tetragonal CuAl2 (space group No. 140), free-standing 1.12 nm thick (101) film, 18-atomic-layer slab, both surfaces Al-terminated, unrelaxed spacing of 0.34 Å to the subsurface Cu layer, ordered H adlayer (4.3 atoms/nm²) on the top surface, T = 300 K, transport along [010] by RPBE on rescaled r2SCAN geometries (remark: not checked against measurements) -> width-normalized ballistic conductance 7.69 G₀/nm, conductance per unit cross-section in the ballistic limit 0.520 ×10¹⁵ S/m², (G_bal/A)/(G_bal/A)_bulk 0.552, CRTA conductivity divided by the bulk value at identical τ 0.319
cubic NiAl (space group No. 221), free-standing 5.06 nm thick (110) film, 25-monolayer film, J ∥ [001], 300 K by RPBE on rescaled r2SCAN geometries (remark: not checked against measurements) -> width-normalized ballistic conductance 58.6 G₀/nm, conductance per unit cross-section in the ballistic limit 0.881 ×10¹⁵ S/m², (G_bal/A)/(G_bal/A)_bulk 0.912, CRTA conductivity divided by the bulk value at identical τ 0.807
hexagonal Ti (space group No. 194), free-standing 1.86 nm thick (0001) film, 8-monolayer film, J ∥ [11-20], 300 K by PBEsol on rescaled r2SCAN geometries (remark: not checked against measurements; functionals differ widely on its moments) -> ballistic conductance per width G/W at -0.2 eV relative to the Fermi level 18.9 G₀/nm, ballistic conductance per width G/W at -0.1 eV relative to the Fermi level 18.8 G₀/nm, ballistic conductance per width G/W at +0.1 eV relative to the Fermi level 21.5 G₀/nm, ballistic conductance per width G/W at +0.2 eV relative to the Fermi level 24.1 G₀/nm
hexagonal TaSi2 (space group No. 180), free-standing 1.2 nm thick (10-10) film, 17 atomic layers, symmetric Si termination, as-cut d_12 = 0.66 Å to the subsurface Si layer, T = 300 K, I ∥ [0001] by PBEsol on rescaled r2SCAN geometries (remark: not checked against measurements) -> width-normalized ballistic conductance 5.94 G₀/nm, conductance per unit cross-section in the ballistic limit 0.386 ×10¹⁵ S/m², (G_bal/A)/(G_bal/A)_bulk 1.12, CRTA conductivity divided by the bulk value at identical τ 0.399
tetragonal TaP (space group No. 109), free-standing 1.14 nm thick (001) film, 8-atomic-layer asymmetric slab, ordered F adsorption on the Ta-terminated top side at 9 × 10¹⁴ atoms/cm², 300 K, conduction along the high-conductance in-plane <100> axis by PBEsol on rescaled r2SCAN geometries (remark: not checked against measurements) -> ballistic conductance per width G/W at -0.2 eV relative to the Fermi level 9.10 G₀/nm, ballistic conductance per width G/W at -0.1 eV relative to the Fermi level 8.52 G₀/nm, ballistic conductance per width G/W at +0.1 eV relative to the Fermi level 6.38 G₀/nm, ballistic conductance per width G/W at +0.2 eV relative to the Fermi level 4.30 G₀/nm
orthorhombic ZrSi2 (space group No. 63), free-standing 1.73 nm thick (010) film, 11-atomic-layer slab, both surfaces Si-terminated, unrelaxed spacing of 2.14 Å to the subsurface Zr layer, T = 300 K, transport along [100] by r²SCAN (remark: not checked against measurements) -> width-normalized ballistic conductance 12.0 G₀/nm, conductance per unit cross-section in the ballistic limit 0.534 ×10¹⁵ S/m², (G_bal/A)/(G_bal/A)_bulk 1.61, CRTA conductivity divided by the bulk value at identical τ 1.32
tetragonal Ru2Al3 (space group No. 139), free-standing 1.43 nm thick (001) film, 10-atomic-layer slab, both surfaces Al-terminated, unrelaxed spacing of 1.26 Å to the subsurface Ru layer, T = 300 K, transport along [010] by PBEsol on rescaled r2SCAN geometries (remark: not checked against measurements) -> width-normalized ballistic conductance 9.10 G₀/nm, conductance per unit cross-section in the ballistic limit 0.494 ×10¹⁵ S/m², (G_bal/A)/(G_bal/A)_bulk 1.00, CRTA conductivity divided by the bulk value at identical τ 1.10
cubic PtAl (space group No. 198), free-standing 1.22 nm thick (100) film, 10-atomic-layer slab, both sides Al/Pt-terminated and cleaved 0.92 Å above the next Al/Pt plane, top side covered by an ordered O overlayer (4.2 atoms nm⁻²), at 300 K, current parallel to the less conductive in-plane <100> axis by RPBE on rescaled r2SCAN geometries (remark: not checked against measurements) -> width-normalized ballistic conductance 3.79 G₀/nm, conductance per unit cross-section in the ballistic limit 0.238 ×10¹⁵ S/m², (G_bal/A)/(G_bal/A)_bulk 1.03, CRTA conductivity divided by the bulk value at identical τ 0.819, ballistic conductance ratio G/G_clean (same crystallographic direction) 0.743
trigonal Ni2Al3 (space group No. 164), free-standing 0.42 nm thick (10-10) film, 4 atomic layers thick, Al-terminated top and bottom, current in the [1-210] direction at 300 K by PBEsol on rescaled r2SCAN geometries (remark: not checked against measurements; very sensitive to the Fermi level) -> ballistic conductance per width G/W at -0.2 eV relative to the Fermi level 1.49 G₀/nm, ballistic conductance per width G/W at -0.1 eV relative to the Fermi level 0.988 G₀/nm, ballistic conductance per width G/W at +0.1 eV relative to the Fermi level 4.50 G₀/nm, ballistic conductance per width G/W at +0.2 eV relative to the Fermi level 5.21 G₀/nm
tetragonal NbP (space group No. 109), free-standing 0.66 nm thick (112) film, thickness: 6 atomic layers, non-equivalent faces, top termination: Nb, top-side adsorbate: F (ordered, 3.4 atoms/nm²), T = 300 K, J ∥ [1-10] by RPBE on rescaled r2SCAN geometries (remark: not checked against measurements; functionals differ widely on its moments) -> width-normalized ballistic conductance 2.80 G₀/nm, conductance per unit cross-section in the ballistic limit 0.329 ×10¹⁵ S/m², (G_bal/A)/(G_bal/A)_bulk 4.80, CRTA conductivity divided by the bulk value at identical τ 1.84, G↑/(G↑ + G↓) in the ballistic limit (↑ = majority spin) 58 %, ballistic conductance ratio G/G_clean (same crystallographic direction) 0.804
orthorhombic TiSi2 (space group No. 70), free-standing 3.09 nm thick (010) film, a < b < c, 45 atomic layers thick, both surfaces Si-terminated, cut 0.72 Å above the next Ti plane, T = 300 K, transport along [100] by PBEsol on rescaled r2SCAN geometries (remark: not checked against measurements) -> ballistic conductance per width G/W at -0.2 eV relative to the Fermi level 26.3 G₀/nm, ballistic conductance per width G/W at -0.1 eV relative to the Fermi level 25.8 G₀/nm, ballistic conductance per width G/W at +0.1 eV relative to the Fermi level 21.4 G₀/nm, ballistic conductance per width G/W at +0.2 eV relative to the Fermi level 18.9 G₀/nm
Cu3Al (space group Pmmn), free-standing 0.89 nm thick (001) film, with the a axis shorter than b, 8 atomic layers, both faces Al/Cu-terminated and cut 0.77 Å above the next Cu layer, 300 K, current along [010] by RPBE on rescaled r2SCAN geometries (remark: not checked against measurements) -> ballistic conductance per width G/W at -0.2 eV relative to the Fermi level 10.2 G₀/nm, ballistic conductance per width G/W at -0.1 eV relative to the Fermi level 9.46 G₀/nm, ballistic conductance per width G/W at +0.1 eV relative to the Fermi level 9.56 G₀/nm, ballistic conductance per width G/W at +0.2 eV relative to the Fermi level 10.0 G₀/nm
orthorhombic IrSi (space group No. 62), free-standing 0.83 nm thick (101) film, 12-atomic-layer slab, both surfaces Ir-terminated, unrelaxed spacing of 0.21 Å to the subsurface Si layer, T = 300 K, transport along [010] by r²SCAN (remark: not checked against measurements; magnetic here, unlike the bulk, perhaps spuriously; functionals differ widely on its moments) -> ballistic conductance per width G/W at -0.2 eV relative to the Fermi level 6.33 G₀/nm, ballistic conductance per width G/W at -0.1 eV relative to the Fermi level 6.70 G₀/nm, ballistic conductance per width G/W at +0.1 eV relative to the Fermi level 7.39 G₀/nm, ballistic conductance per width G/W at +0.2 eV relative to the Fermi level 7.64 G₀/nm
cubic Ir (space group No. 225), free-standing 5.01 nm thick (100) film, 26-monolayer film, J ∥ [001], 300 K by PBEsol on rescaled r2SCAN geometries (remark: not checked against measurements) -> ballistic conductance per width G/W at -0.2 eV relative to the Fermi level 109 G₀/nm, ballistic conductance per width G/W at -0.1 eV relative to the Fermi level 110 G₀/nm, ballistic conductance per width G/W at +0.1 eV relative to the Fermi level 114 G₀/nm, ballistic conductance per width G/W at +0.2 eV relative to the Fermi level 116 G₀/nm
cubic Au (space group No. 225), free-standing 0.71 nm thick (111) film, 3 atomic planes, ordered array of 6.8 N adatoms per nm² on the upper surface, at 300 K, current flow in the [10-1] direction by PBEsol on rescaled r2SCAN geometries (remark: not checked against measurements) -> ballistic conductance per width G/W at -0.2 eV relative to the Fermi level 4.65 G₀/nm, ballistic conductance per width G/W at -0.1 eV relative to the Fermi level 4.92 G₀/nm, ballistic conductance per width G/W at +0.1 eV relative to the Fermi level 4.55 G₀/nm, ballistic conductance per width G/W at +0.2 eV relative to the Fermi level 3.75 G₀/nm
HfN (space group Fm-3m), free-standing 0.68 nm thick (100) film, 3 atomic layers, 300 K, current along [001] by RPBE on rescaled r2SCAN geometries (remark: not checked against measurements) -> ballistic conductance per width G/W at -0.2 eV relative to the Fermi level 6.14 G₀/nm, ballistic conductance per width G/W at -0.1 eV relative to the Fermi level 6.67 G₀/nm, ballistic conductance per width G/W at +0.1 eV relative to the Fermi level 8.50 G₀/nm, ballistic conductance per width G/W at +0.2 eV relative to the Fermi level 8.50 G₀/nm
MoP (space group P-6m2), free-standing 1.13 nm thick (11-20) film, 7 atomic layers, with 5.6 N atoms/nm² adsorbed in an ordered layer on the top face, 300 K, current along [0001] by RPBE on rescaled r2SCAN geometries (remark: not checked against measurements; functionals differ widely on its moments) -> width-normalized ballistic conductance 6.62 G₀/nm, conductance per unit cross-section in the ballistic limit 0.450 ×10¹⁵ S/m², (G_bal/A)/(G_bal/A)_bulk 0.611, CRTA conductivity divided by the bulk value at identical τ 0.229
tetragonal Al3Ti (space group No. 139), free-standing 2.28 nm thick (112) film, D0₂₂ (tI8) phase, 10-atomic-layer film, temperature 300 K, current flowing along [1-10] by r²SCAN (remark: not checked against measurements; magnetic here, unlike the bulk, perhaps spuriously; functionals differ widely on its moments) -> width-normalized ballistic conductance 8.58 G₀/nm, conductance per unit cross-section in the ballistic limit 0.291 ×10¹⁵ S/m², (G_bal/A)/(G_bal/A)_bulk 0.589, CRTA conductivity divided by the bulk value at identical τ 0.351, G↑/(G↑ + G↓) in the ballistic limit (↑ = majority spin) 49 %
tetragonal Pt2Si (space group No. 139), free-standing 0.41 nm thick (112) film, 2-monolayer film, J ∥ [1-10], 300 K by PBEsol on rescaled r2SCAN geometries (remark: not checked against measurements) -> ballistic conductance per width G/W at -0.2 eV relative to the Fermi level 3.25 G₀/nm, ballistic conductance per width G/W at -0.1 eV relative to the Fermi level 3.34 G₀/nm, ballistic conductance per width G/W at +0.1 eV relative to the Fermi level 3.44 G₀/nm, ballistic conductance per width G/W at +0.2 eV relative to the Fermi level 3.36 G₀/nm
orthorhombic TiSi (space group No. 62), free-standing 2.93 nm thick (100) film, 36-atomic-layer slab, both surfaces Ti-terminated, unrelaxed spacing of 0.86 Å to the subsurface Si layer, T = 300 K, transport along [010] by r²SCAN (remark: not checked against measurements) -> width-normalized ballistic conductance 7.71 G₀/nm, conductance per unit cross-section in the ballistic limit 0.204 ×10¹⁵ S/m², (G_bal/A)/(G_bal/A)_bulk 0.811, CRTA conductivity divided by the bulk value at identical τ 0.544
tetragonal Al3Hf (space group No. 139), free-standing 1.88 nm thick (101) film, D0₂₂ structure, 21 atomic layers, Al-terminated on both faces with the cut 0.90 Å above the next Al layer, 300 K, current along [1-1-1] by PBEsol + non-self-consistent spin-orbit coupling on rescaled r2SCAN geometries (remark: not checked against measurements; partly reconstructed from the ideal cut) -> ballistic conductance per width G/W at -0.2 eV relative to the Fermi level 10.6 G₀/nm, ballistic conductance per width G/W at -0.1 eV relative to the Fermi level 9.98 G₀/nm, ballistic conductance per width G/W at +0.1 eV relative to the Fermi level 8.13 G₀/nm, ballistic conductance per width G/W at +0.2 eV relative to the Fermi level 7.44 G₀/nm
hexagonal WC (space group No. 187), free-standing 0.71 nm thick (0001) film, conduction along [1-100] at 300 K, ordered array of 6.8 chlorine adatoms per nm² on the upper face of 5 atomic layers ending in tungsten on both sides by RPBE on rescaled r2SCAN geometries (remark: not checked against measurements; the adsorbed atoms are so close that they probably repel and overlap) -> width-normalized ballistic conductance 5.37 G₀/nm, conductance per unit cross-section in the ballistic limit 0.583 ×10¹⁵ S/m², (G_bal/A)/(G_bal/A)_bulk 2.12, CRTA conductivity divided by the bulk value at identical τ 1.37, ballistic conductance ratio G/G_clean (same crystallographic direction) 1.04
tetragonal Os2Al3 (space group No. 139), free-standing 0.71 nm thick (001) film, 5-atomic-layer slab, both surfaces Al-terminated, unrelaxed spacing of 1.26 Å to the subsurface Os layer, T = 300 K, transport along [010] by PBEsol on rescaled r2SCAN geometries (remark: not checked against measurements) -> width-normalized ballistic conductance 4.59 G₀/nm, conductance per unit cross-section in the ballistic limit 0.502 ×10¹⁵ S/m², (G_bal/A)/(G_bal/A)_bulk 0.900, CRTA conductivity divided by the bulk value at identical τ 1.00
cubic OsAl (space group No. 221), free-standing 0.42 nm thick (110) film, 2-monolayer film, J ∥ [1-10], 300 K by RPBE on rescaled r2SCAN geometries (remark: not checked against measurements) -> width-normalized ballistic conductance 7.05 G₀/nm, conductance per unit cross-section in the ballistic limit 1.27 ×10¹⁵ S/m², (G_bal/A)/(G_bal/A)_bulk 0.956, CRTA conductivity divided by the bulk value at identical τ 0.531
cubic Al3Sc (space group No. 221), free-standing 1.3 nm thick (110) film, conduction along [1-10] at 300 K, ordered array of 4.2 nitrogen adatoms per nm² on the upper face of 9 atomic layers ending in aluminum on both sides by r²SCAN (remark: not checked against measurements) -> ballistic conductance per width G/W at -0.2 eV relative to the Fermi level 4.21 G₀/nm, ballistic conductance per width G/W at -0.1 eV relative to the Fermi level 4.68 G₀/nm, ballistic conductance per width G/W at +0.1 eV relative to the Fermi level 4.97 G₀/nm, ballistic conductance per width G/W at +0.2 eV relative to the Fermi level 5.00 G₀/nm
tetragonal MoSi2 (space group No. 139), free-standing 2.94 nm thick (110) film, 13 atomic planes, ordered array of 5.6 F adatoms per nm² on the upper surface, at 300 K, current flow in the [1-10] direction by RPBE on rescaled r2SCAN geometries (remark: not checked against measurements) -> ballistic conductance per width G/W at -0.2 eV relative to the Fermi level 9.63 G₀/nm, ballistic conductance per width G/W at -0.1 eV relative to the Fermi level 7.26 G₀/nm, ballistic conductance per width G/W at +0.1 eV relative to the Fermi level 8.47 G₀/nm, ballistic conductance per width G/W at +0.2 eV relative to the Fermi level 8.15 G₀/nm
tetragonal NbAs (space group No. 109), free-standing 1.13 nm thick (112) film, thickness: 10 atomic layers, non-equivalent faces, top termination: Nb, top-side adsorbate: H (ordered, 3.2 atoms/nm²), T = 300 K, J ∥ [11-1] by PBEsol on rescaled r2SCAN geometries (remark: not checked against measurements; functionals differ widely on its moments) -> width-normalized ballistic conductance 2.82 G₀/nm, conductance per unit cross-section in the ballistic limit 0.195 ×10¹⁵ S/m², (G_bal/A)/(G_bal/A)_bulk 5.98, CRTA conductivity divided by the bulk value at identical τ 3.09, ballistic conductance ratio G/G_clean (same crystallographic direction) 1.00
hexagonal TaN (space group No. 187), free-standing 1.3 nm thick (0001) film, conduction along [1-100] at 300 K, ordered array of 6.7 chlorine adatoms per nm² on the upper face of 9 atomic layers ending in tantalum on both sides by PBEsol + non-self-consistent spin-orbit coupling on rescaled r2SCAN geometries (remark: not checked against measurements; a slightly lower magnetic state may exist; the adsorbed atoms are so close that they probably repel and overlap) -> ballistic conductance per width G/W at -0.2 eV relative to the Fermi level 6.02 G₀/nm, ballistic conductance per width G/W at -0.1 eV relative to the Fermi level 5.34 G₀/nm, ballistic conductance per width G/W at +0.1 eV relative to the Fermi level 3.33 G₀/nm, ballistic conductance per width G/W at +0.2 eV relative to the Fermi level 3.02 G₀/nm
cubic OsSi (space group No. 221), free-standing 3.09 nm thick (100) film, 21 atomic layers thick, Si-terminated top and bottom, current in the [011] direction at 300 K by r²SCAN (remark: not checked against measurements; magnetic here, unlike the bulk, perhaps spuriously; functionals differ widely on its moments; another spin state competes) -> ballistic conductance per width G/W at -0.2 eV relative to the Fermi level 18.5 G₀/nm, ballistic conductance per width G/W at -0.1 eV relative to the Fermi level 18.2 G₀/nm, ballistic conductance per width G/W at +0.1 eV relative to the Fermi level 16.4 G₀/nm, ballistic conductance per width G/W at +0.2 eV relative to the Fermi level 16.3 G₀/nm
orthorhombic PdSi (space group No. 62), free-standing 0.61 nm thick (001) film, 8-atomic-layer slab, both surfaces Si-terminated, unrelaxed spacing of 0.73 Å to the subsurface Pd layer, T = 300 K, transport along [010] by PBEsol on rescaled r2SCAN geometries (remark: not checked against measurements) -> ballistic conductance per width G/W at -0.2 eV relative to the Fermi level 7.14 G₀/nm, ballistic conductance per width G/W at -0.1 eV relative to the Fermi level 6.78 G₀/nm, ballistic conductance per width G/W at +0.1 eV relative to the Fermi level 5.68 G₀/nm, ballistic conductance per width G/W at +0.2 eV relative to the Fermi level 5.61 G₀/nm
Ni2Si (space group Pnma), free-standing 1.75 nm thick (001) film, 30 atomic layers, both faces Ni-terminated and cut 0.64 Å above the next Si layer, 300 K, current along [100] by PBEsol on rescaled r2SCAN geometries (remark: not checked against measurements) -> ballistic conductance per width G/W at -0.2 eV relative to the Fermi level 9.65 G₀/nm, ballistic conductance per width G/W at -0.1 eV relative to the Fermi level 10.4 G₀/nm, ballistic conductance per width G/W at +0.1 eV relative to the Fermi level 10.6 G₀/nm, ballistic conductance per width G/W at +0.2 eV relative to the Fermi level 11.5 G₀/nm
Pd2Al3 (space group P-3m1), free-standing 0.8 nm thick (10-10) film, 7 atomic layers, both faces Al-terminated, 300 K, current along [1-210] by r²SCAN (remark: not checked against measurements) -> width-normalized ballistic conductance 4.32 G₀/nm, conductance per unit cross-section in the ballistic limit 0.416 ×10¹⁵ S/m², (G_bal/A)/(G_bal/A)_bulk 0.773, CRTA conductivity divided by the bulk value at identical τ 0.561